Computed values

| compound | space group | system | theory | result |
|---|---|---|---|---|
| monoclinic C9H14F6N2O4 | P21 | - | SevenNet-0+D3(BJ) (machine-learned potential) | volume 9 Å³/atom |
| trigonal intermetallic IrAgCu2Co4 | P3m1 | - | MACE-MPA-0 (machine-learned potential) | lowest optical phonon at the zone centre (negative if imaginary) 66.84 cm⁻¹ |
| monoclinic C13H10N4O5 | C2 | at a pressure of 1 GPa | r2SCAN+D3(BJ) | longest distance from O to its first shell of neighbours 1.234 Å; change in volume -5.117 % |
| Fe6AlGe | P-6m2 | spins ferromagnetic | WC | net moment 1.5 μB/atom |
| trigonal PbCdSe2 (lead cadmium selenide) | P3m1 | at a pressure of 4 GPa | PBEsol | calculated smallest direct gap 1.127 eV |
| Sr2PdAuIn4 | Amm2 | - | r2SCAN | volume 25 Å³/atom |
| monoclinic InGa4P2N2Sb | Cm | - | rSCAN | density of states within about 0.2 eV of the Fermi level 0.107 states/eV per atom |
| Ti2CrCoPt2Al2 | P-4m2 | - | PBEsol | density of states within about 0.4 eV of the Fermi level 0.592 states/eV per atom; spin polarisation near the Fermi level 11.69 %; largest spin moment on one atom 1.076 μB |